DFT results

* Ca2Hf3O8 (C2/m), +2.25% shear strain between [100] and [010]: DFT-LDA strain energy 0.746 meV per atom, σ<sub>shear</sub> 0.790 GPa
* TaLaBa<sub>2</sub>O<sub>6</sub> (R-3), uniaxially strained by +0.8% along [1-100]: HSE06 hybrid DFT (remark: doubtful: a reported test of magnetic order or of stability may not show what is said of it) strain energy -0.419 meV per atom
* MgHgS2 (P3m1), +2.25% uniaxial strain along [1-100], other dimensions held: r²SCAN+D3(BJ) strain energy 3.157 meV per atom, σ<sub>uniaxial</sub> (tensile > 0) 1.865 GPa
* Ge<sub>4</sub>RuP<sub>4</sub> (P1), under biaxial strain of -1.5% in the (001) plane: r2SCAN meta-GGA strain energy 6.067 meV per atom, avg. in-plane stress (+ = tension) -3.650 GPa
* SnHf<sub>2</sub>S<sub>4</sub>Se<sub>2</sub> (P-3m1), sheared by +3.6% between the [0001] and [1-100] axes: r²SCAN+D3(BJ) strain energy 0.709 meV per atom, σ<sub>shear</sub> 0.250 GPa
* wurtz-stannite CdAg<sub>2</sub>SiS<sub>4</sub>, +2.4% (010) biaxial strain, out-of-plane dimension fixed: MACE-MPA-0+D3(BJ) (machine-learned potential) strain energy 9.439 meV per atom, avg. in-plane stress (+ = tension) 2.762 GPa
* CoTi<sub>3</sub> (Immm), sheared by +3% between the [100] and [001] axes: CHGNet 0.3.0 (machine-learned potential) strain energy 1.312 meV per atom, σ<sub>shear</sub> 1.058 GPa
* ordered SnS<sub>0.25</sub>Te<sub>0.75</sub> (R-3m), uniaxially strained by +2% along [11-20]: N12 strain energy 1.682 meV per atom, σ<sub>uniaxial</sub> (tensile > 0) 0.938 GPa
* AuIrHf<sub>4</sub> (P4/mmm), +3% uniaxial deformation along [001], cell otherwise fixed: PET-OMat-S (machine-learned potential) strain energy 9.718 meV per atom, σ<sub>uniaxial</sub> (tensile > 0) 5.149 GPa
* spinel Mg<sub>2</sub>SiO<sub>4</sub>, +3% (110) biaxial strain, out-of-plane dimension fixed: rigid-ion Morse (force field) strain energy 21.39 meV per atom, avg. in-plane stress (+ = tension) 10.92 GPa
* ordered Ga<sub>0.2</sub>Al<sub>0.8</sub>P (I-4), under biaxial strain of +0.5% in the (110) plane: TM strain energy 0.514 meV per atom, avg. in-plane stress (+ = tension) 0.761 GPa
* Hg<sub>4</sub>Zn<sub>2</sub>Se<sub>5</sub>Te (P3m1), under biaxial strain of +2% in the (10-10) plane: r²SCAN+SOC strain energy 5.373 meV per atom, avg. in-plane stress (+ = tension) 1.538 GPa
* SrPdPt2O6 (Cmmm), +4.5% biaxial strain in the (100) plane: SevenNet-0 (machine-learned potential) strain energy 41.17 meV per atom, avg. in-plane stress (+ = tension) 11.47 GPa
* MgCdSe2 (P-4m2), -3.6% biaxial strain in the (001) plane: TM strain energy 9.450 meV per atom, avg. in-plane stress (+ = tension) -1.571 GPa
* Ba2Sn3O8 (C2/m), -0.75% biaxial strain in the (001) plane: r²SCAN+D3(BJ)-ATM strain energy 0.764 meV per atom, avg. in-plane stress (+ = tension) -1.020 GPa
* B1 MgSe, uniaxially strained by -1.5% along [111]: r2SCAN meta-GGA strain energy 1.720 meV per atom, σ<sub>uniaxial</sub> (tensile > 0) -1.778 GPa
* L12 Ni3Fe (Pm-3m), +1.2% biaxial strain in the (001) plane: MACE-MPA-0 (machine-learned potential) strain energy 2.760 meV per atom, avg. in-plane stress (+ = tension) 3.199 GPa
* In<sub>2</sub>ScYN<sub>4</sub> (I-4m2), under biaxial strain of +3% in the (001) plane: r2SCAN meta-GGA strain energy 17.48 meV per atom, avg. in-plane stress (+ = tension) 6.979 GPa
* KFrF<sub>2</sub> (R-3m), -3.6% (0001) biaxial strain, out-of-plane dimension fixed: r²SCAN+SOC strain energy 13.96 meV per atom, avg. in-plane stress (+ = tension) -2.865 GPa
* MoLuO<sub>4</sub>Br (P-1), uniaxially strained by -1.6% along [001]: DFT (PBEsol) strain energy 1.308 meV per atom, σ<sub>uniaxial</sub> (tensile > 0) -1.539 GPa
* Ge2SeTe (R3m), +2% biaxial strain in the (0001) plane: r²SCAN+rVV10 strain energy 5.463 meV per atom, avg. in-plane stress (+ = tension) 1.659 GPa
* chalcopyrite CdGeP<sub>2</sub> (I-42d), under biaxial strain of +1% in the (001) plane: PET-OMat-S (machine-learned potential) strain energy 1.344 meV per atom, avg. in-plane stress (+ = tension) 0.905 GPa
* BaHfP2O8 (C2/m), +0.75% uniaxial strain along [001]: PET-OMat-S (machine-learned potential) strain energy 0.212 meV per atom, σ<sub>uniaxial</sub> (tensile > 0) 0.606 GPa
* Sc3GaN4 (Pmmm), +1.6% biaxial strain in the (010) plane: DFT (PBEsol) strain energy 6.752 meV per atom, avg. in-plane stress (+ = tension) 6.296 GPa
* VO (P4/nmm), sheared by +2.25% between the [100] and [001] axes: MACE-MPA-0 (machine-learned potential) (remark: doubtful: it relaxed to a cell whose proportions differ from the given one's by over 8%) strain energy 0.927 meV per atom, σ<sub>shear</sub> 1.214 GPa
* ZnSe (R3m), under biaxial strain of -1% in the (0001) plane: DFT (PBEsol) strain energy 1.867 meV per atom, avg. in-plane stress (+ = tension) -1.354 GPa
* Mg<sub>2</sub>H<sub>2</sub>O<sub>3</sub> (P-3m1), uniaxially strained by -2% along [11-20]: r²SCAN+D3(BJ) strain energy 2.217 meV per atom, σ<sub>uniaxial</sub> (tensile > 0) -4.344 GPa
* MnCr2Se4 (P-1), -3% biaxial strain in the (001) plane: r2SCAN meta-GGA (remark: doubtful) strain energy 15.63 meV per atom, avg. in-plane stress (+ = tension) -4.253 GPa
* bismuthinite (Bi<sub>2</sub>S<sub>3</sub>), uniaxially strained by -1.6% along [001]: r²SCAN+D3(BJ)-ATM strain energy 1.144 meV per atom, σ<sub>uniaxial</sub> (tensile > 0) -0.920 GPa
* Cs2KCo3Se6 (C2/m), -2.4% biaxial strain in the (100) plane: MACE-MPA-0 (machine-learned potential) strain energy 5.940 meV per atom, avg. in-plane stress (+ = tension) -1.802 GPa
* ordered Ga<sub>0.25</sub>Al<sub>0.75</sub>Sb<sub>0.25</sub>As<sub>0.75</sub> (R3m), uniaxially strained by -2.4% along [1-100]: r2SCAN meta-GGA strain energy 4.909 meV per atom, σ<sub>uniaxial</sub> (tensile > 0) -2.673 GPa
* wurtzite ZnS, sheared by +0.75% between the [0001] and [1-100] axes: DFT (PBEsol) strain energy 0.099 meV per atom, σ<sub>shear</sub> 0.214 GPa